Computed values

Task: estimate the GGA-PBEsol result for polar orthorhombic (Pca21) Hf0.5Zr0.5O2 with In on 12.5% of the cation sites and compensating vacancies on 3.12% of the O sites (no applied stress, one quasirandom Hf14Zr14In4O62 supercell, single-domain homogeneous reversal, Pbcm-mediated, O crossing from one side of the cation planes to the other) (remark: the same calculation in r2SCAN+rVV10 missed its lab check; real films switch at far lower fields).
Answer: Ec (intrinsic, max. path slope, forward) 18.9 MV/cm and intrinsic switching field from the maximum slope of the energy path, backward 19.6 MV/cm

Task: estimate the r2SCAN-D4//ωB97X-D3(BJ) result for the gas-phase dissociative electron attachment e⁻ + AlBr3(NHMe2) → AlBr2(NHMe2)⁻ + Br (remark: not checked against measurements).
Answer: thermodynamic threshold (T = 0 K) 3.19 eV

Task: estimate the r2SCAN-D4//PBE0-D3(BJ) result for the gas-phase reaction AlH2(NHMe) → AlH3 + HN=CH2 (remark: not checked against measurements).
Answer: reaction enthalpy at 298 K 214.9 kJ/mol

Q: What does HSE06-D3(BJ)//r2SCAN+rVV10 with a ωB97M-V cluster correction give for the etch step (*Si)SiF3 + H2O(g) → *SiH + SiF3(OH)(g) (H2O breaking the last Si-Si back bond; once the site has reacted with 2 F2) on F-Si(100) surface (2×1, 1 F on each dimer atom) (in-plane cell area of 1.18 nm²) (remark: r2SCAN+rVV10 missed its lab check on barriers; a higher saddle may lie on the way; may include the relief of strain in an etched pit; the saddle covers only a later part of the step; the saddle covers only part of the step)?
A: The reverse barrier height measured from the adsorbed product state is 2.09 eV.

Q: What does r2SCAN+rVV10 give for 1-dimethylamino-2-methyl-2-propanol adsorbed on bare Cu(111) (not dissociated, surface concentration 1.14E14 cm-2)?
A: The shortest bond from adsorbate N to surface Cu is 2.34 angstrom, the shortest bond from adsorbate O to surface Cu is 2.17 angstrom, the largest change in C-N bond length on adsorption is 0.016 angstrom and the largest change in C-O bond length on adsorption is 0.016 angstrom.

Task: estimate the DD-r2SCAN result for V(O)–Nb(Hf) in m-hafnium(IV) oxide (O site type: 4 × Hf at mean 2.20 Å, spin polarization 1 μB at q = 0 and 2 μB at q = -1) (remark: such values missed their lab check).
Answer: vertical emission energy for radiative electron capture at charge state 0 0.78 eV and vertical absorption energy for exciting an electron from the defect at charge -1 to the conduction band 2.43 eV

Task: estimate the r2SCAN+rVV10 result for a surface Ru atom (bonded to H and 9 Ru, and to Al of the adsorbate; 1.2 Å below the adsorbate-free surface's top heavy atom; one of 2 alike) beside reacted AlH3(NMe3) (split into C3H11AlN (on O and Ru) and H (on Ru)) on (0001) face of ruthenium with 25% of its hcp hollows filled by oxygen in a 2×2 superstructure (surface coverage 0.99 nm⁻²) (remark: other products may be lower).
Answer: d(Ru–H) 1.69 angstrom, minimum bond distance r_min(Ru–Ru) 2.58 angstrom, d_max(Ru–Ru) 2.76 angstrom and Ru(surface)-Al(adsorbate) bond distance 2.53 angstrom

Q: What does GGA-PBEsol give for scandium-doped wurtzite AlN (41.7% of cation sites) with dopants only in alternate basal planes (stress: 0, cell: Al28Sc20N48, polarization switching: homogeneous, path: via layered hexagonal)?
A: The Ps along c (ΔP/2) is 108.3 μC/cm².